Simulation summary

r²SCAN gives AlFeCa2AsO3 (space group P4/nmm) a number of electrons in occupied 3d states per Fe atom of 6.7, a centre of gravity of the occupied Fe 3d states with respect to the Fermi energy of -3.21 eV, a number of electrons in occupied 3p states per Al atom of 0.7, a centre of gravity of the occupied Al 3p states with respect to the Fermi energy of -6.28 eV, a number of electrons in occupied 4s states per As atom of 1.7 and a centre of gravity of the occupied As 4s states with respect to the Fermi energy of -11.76 eV. r²SCAN predicts that Al2GaY (space group P4/mmm) (remark: metallic, and in good metals electrons carry most of the heat) has a PBEsol Wiedemann-Franz electronic thermal conductivity κel at room temperature of 64 W/(m·K), a K/μ of 1.29, a P-wave velocity VP of 5.82 km s⁻¹, a shear wave velocity of 3.59 km s⁻¹, a Debye sound velocity vD of 3.96 km s⁻¹, a Debye temperature (ΘD) of 442 K and a minimum lattice thermal conductivity of 1.0 W/(m·K). r²SCAN gives Sc2LaO4 (space group Cmcm) a lightness in the CIE L*a*b* color space of 33, a redness (a*) of 22, a CIELAB b* of 1 and a C* value in CIELAB color space of 23. r2SCAN+rVV10 predicts that SnGaInF6 (space group P3m1) has an electron effective mass m* of 0.70 mₑ. r2SCAN with spin–orbit coupling gives Rb2Ca2UO6 (space group C2/m) a r2SCAN+SOC band gap of 2.24 eV. r2SCAN+rVV10 gives Al7Se10 (space group R32) a mean atomic volume of 25.3 Å^3/atom. r²SCAN gives Co6ScAs4 (space group P-6m2) a ρλ product along the least favorable axis of 104 ×10⁻¹⁶ Ω m². r²SCAN gives C15 HfFe2 (space group Fd-3m) a mean atomic volume of 14.5 Å^3/atom. r2SCAN+rVV10 gives UK3Rb2S6 (space group C2/m) an electronic density of states at the Fermi level N(EF) of 0.64 per eV per atom. r2SCAN+U predicts that Sr2CoWO6 (space group P21/c) has a bulk modulus K of 149 GPa. r2SCAN+rVV10 predicts that Ag(NH3)Br (space group P21/m) has a me* at 4° from [10−1] of 0.26 mₑ, a me* at 23° from [101] of 0.46 mₑ and a b-axis electron effective mass of 0.66 mₑ. HSE06 gives Mn2TaPaH6 (space group R-3m) a magnitude of the largest Pa magnetic moment within atomic spheres of 0.85 μ_B, a magnitude of the largest Mn magnetic moment within atomic spheres of 0.64 μ_B and a magnitude of the largest Ta magnetic moment within atomic spheres of 0.11 μ_B. r2SCAN+rVV10 gives C20H19N (space group P-1) an electron DOS mass mde of 6.0 mₑ, an effective DOS Nc (T = 300 K) of 3.7e+20 per cm³, a gap to the next-higher conduction band of 0.03 eV, a hole effective mass of 8.3 mₑ, a density-of-states mass md* for holes of 14 mₑ and a NV (300 K) of 1.4e+21 per cm³. r2SCAN+rVV10 shifted to the HSE06 gap predicts that In2PbBr4 (space group C2/m) has a calculated E_onset − Eg of 0.10 eV, an optical absorption edge at 10 μm⁻¹ (direct transitions only) of 2.86 eV, a 589 nm absorption coefficient due to k-conserving transitions of 2.4 per μm and a photovoltaic efficiency limit of a 0.5 μm film from direct optical transitions of 27.7 %. r2SCAN shifted to the HSE06 gap gives Li4SnSe4 (space group Pnma) a static refractive index n(0) of 2.24, a high-frequency dielectric constant ε∞ of 5.04, a RI at 589 nm of 2.40, a long-wavelength refractive-index anisotropy of 0.112, a double refraction for 589 nm light of 0.167 and an optical absorption edge at 1 μm⁻¹ (direct transitions only) of 2.73 eV. r2SCAN+rVV10 predicts that CePb2Rb3S6 (space group C2/m) has an Im ε_inter at ħω = 0.5 eV of 1.3, an Im ε_inter at ħω = 0.75 eV of 0.17, an Im ε_inter at ħω = 1 eV of 2.0, an Im ε_inter at ħω = 1.25 eV of 2.5, an Im ε_inter at ħω = 1.5 eV of 3.4 and an Im ε_inter at ħω = 2 eV of 2.9.